According to LC-ωPBE-D3(BJ)/SMD//B3LYP-D4, the two-HF pathway for Si–N cleavage of the silicon nitride model cluster Si(OH)<sub>2</sub>F-NHSiH<sub>3</sub> in water (3 further explicit waters, etchant at 1 mol/L, its parts already together, an alternative to the lowest path found, associative path) (remark: this method missed its lab check; ωB97M-V's Si-N barriers are far below those from measured etch rates) has a ΔG‡ at 25 °C (maximum rise in G from the reactants or any prior minimum) of 48.0 kJ mol⁻¹. According to ωB97M-V/C-PCM//B3LYP-D4, the aqueous cleavage of the Si-O bond of Si(OH)F2-OH by HF2⁻ with NH4⁺ (3 further explicit waters, etchant at 1 mol/L, its parts already together, associative path) (remark: this method missed its lab check) has a ΔG‡ at 25 °C (maximum rise in G from the reactants or any prior minimum) of 32.7 kJ mol⁻¹ and a per-bond log10 TST rate (rate in s⁻¹) for 1 M preassociated etchant at T = 25 °C of 7.1. According to LC-ωPBE-D3(BJ)/SMD//B3LYP-D4, aqueous H<sub>2</sub>O<sub>2</sub>/HF oxidation of the edge Si(OH)<sub>2</sub>-Si bond on an H-terminated Si10 cage representing Si(100) (3 further explicit waters, etchant at 1 mol/L, its parts already together, multistep oxidation) (remark: this method missed its lab check) has a ΔG‡ at 25 °C (maximum rise in G from the reactants or any prior minimum) of 102.5 kJ mol⁻¹ and a per-bond log10 TST rate (rate in s⁻¹) for 1 M preassociated etchant at T = 25 °C of -5.2. At the r²SCAN-D4/SMD//B3LYP-D4 level, the cleavage of the Si-N bond in Si(NHSiH<sub>3</sub>)(NH<sub>2</sub>)<sub>2</sub>-NH<sub>2</sub> (Si3N4 cluster model) by aqueous HF in the presence of HCl (3 further explicit waters, etchant at 1 mol/L, its parts already together, an alternative to the lowest path found, associative path) (remark: this method missed its lab check; ωB97M-V's Si-N barriers are far below those from measured etch rates) shows a ΔG‡ at 25 °C (maximum rise in G from the reactants or any prior minimum) of 31.9 kJ mol⁻¹. According to r²SCAN-D4/SMD//B3LYP-D4, OH⁻-induced splitting of In(OH)<sub>2</sub>(H<sub>2</sub>O)-PH<sub>2</sub> (InP model cluster) at its In–P bond under aqueous conditions (6 further explicit waters, etchant at 1 mol/L, an alternative to the lowest path found, hydrolysis) (remark: this method missed its lab check; the metal has fewer neighbors than in many solids, so may react far more easily than its film; the metal may hold too few waters; ωB97M-V's barriers on metals are below measured ones) has a ΔG‡ at 25 °C (maximum rise in G from the reactants or any prior minimum) of 97.5 kJ mol⁻¹. At the r²SCAN-D4/SMD//B3LYP-D4 level, the aqueous cleavage of the Si-N bond of Si(NHSiH3)(NH2)2-NHSiH3 (a cluster model of silicon nitride) by HF with HCl (3 further explicit waters, etchant at 1 mol/L, its parts already together, associative path) (remark: this method missed its lab check; probably overstates the barrier, as another protonated group would leave first; ωB97M-V's Si-N barriers are far below those from measured etch rates) shows a ΔG‡ at 25 °C (maximum rise in G from the reactants or any prior minimum) of 46.6 kJ mol⁻¹ and a per-bond log10 TST rate (rate in s⁻¹) for 1 M preassociated etchant at T = 25 °C of 4.6. At the r²SCAN-D4/SMD//B3LYP-D4 level, the cleavage of the Sc-O bond in Sc(OH)<sub>2</sub>(H<sub>2</sub>O)-OSi(OH)<sub>3</sub> (a model cluster for Sc silicate) by aqueous HCl (3 further explicit waters, etchant at 1 mol/L, its parts already together, an alternative to the lowest path found, a path on which the metal first binds the new group) (remark: this method missed its lab check; the metal has fewer neighbors than in many solids, so may react far more easily than its film; the metal may hold too few waters; ωB97M-V's barriers on metals are below measured ones; forms with a further bridge, which can be much lower, were left out) shows a ΔG‡ at 25 °C (maximum rise in G from the reactants or any prior minimum) of 57.3 kJ mol⁻¹. At the LC-ωPBE-D3(BJ)/SMD//B3LYP-D4 level, Nb–N bond scission by HF(aq) in the NbO(OH)2-NHNbO(OH)2 cluster model of an oxidized Nb nitride surface (3 additional explicit water molecules, 1 M etchant, pathway in which the metal first binds the incoming group) (remark: this method missed its lab check; the metal has fewer neighbors than in many solids, so may react far more easily than its film; the metal may hold too few waters; ωB97M-V's barriers on metals are below measured ones; forms with a further bridge, which can be much lower, were left out) shows a ΔG‡ at 25 °C (maximum rise in G from the reactants or any prior minimum) of 30.8 kJ mol⁻¹ and a base-10 logarithm of the per-bond Eyring rate in s⁻¹ at 25 °C and an etchant concentration of 1 mol L⁻¹ of 7.4. At the ωB97M-V/SMD//B3LYP-D4 level, aqueous-phase acid hydrolysis by H<sub>3</sub>O⁺ of the Si–O linkage in tin silicate modeled as the cluster SiF<sub>3</sub>-OSn(OH)<sub>3</sub> (3 further explicit waters, etchant at 1 mol/L, an alternative to the lowest path found, associative path) (remark: this method missed its lab check; the metal has fewer neighbors than in many solids, so may react far more easily than its film; the metal may hold too few waters; forms with a further bridge, which can be much lower, were left out) shows a ΔG‡ at 25 °C (maximum rise in G from the reactants or any prior minimum) of 46.5 kJ mol⁻¹. According to ωB97M-V/C-PCM//B3LYP-D4, Hf–O bond cleavage in HfF<sub>3</sub>-OHf(OH)<sub>3</sub> (a cluster model of HfO<sub>2</sub>) by H<sub>2</sub>O<sub>2</sub> in aqueous solution with the reagent's O–O bond left intact (3 further explicit waters, etchant at 1 mol/L, an alternative to the lowest path found, a path on which the metal first binds the new group) (remark: this method missed its lab check; the metal has fewer neighbors than in many solids, so may react far more easily than its film; the metal may hold too few waters; ωB97M-V's barriers on metals are below measured ones; forms with a further bridge, which can be much lower, were left out) has a ΔG‡ at 25 °C (maximum rise in G from the reactants or any prior minimum) of 64.4 kJ mol⁻¹. At the ωB97M-V/SMD//B3LYP-D4 level, the aqueous cleavage of the Si-Si bond of Si(OH)<sub>2</sub>-Si on an edge of a ten-atom silicon cage capped with H, as on a (100) face (a cluster model of silicon), by water (helped by H<sub>3</sub>PO<sub>4</sub>) (3 further explicit waters, etchant at 1 mol/L, an alternative to the lowest path found, associative path) (remark: this method missed its lab check) shows a ΔG‡ at 25 °C (maximum rise in G from the reactants or any prior minimum) of 99.8 kJ mol⁻¹. According to r²SCAN-D4/SMD//B3LYP-D4, the aqueous Si-Si cleavage reaction between HF and the SiH(SiH<sub>3</sub>)<sub>2</sub>-SiH<sub>3</sub> cluster model of silicon (2 further explicit waters, etchant at 1 mol/L, direct path with no adduct) (remark: this method missed its lab check) has a ΔG‡ at 25 °C (maximum rise in G from the reactants or any prior minimum) of 132.6 kJ mol⁻¹ and a base-10 logarithm of the per-bond Eyring rate in s⁻¹ at 25 °C and an etchant concentration of 1 mol L⁻¹ of -10.4.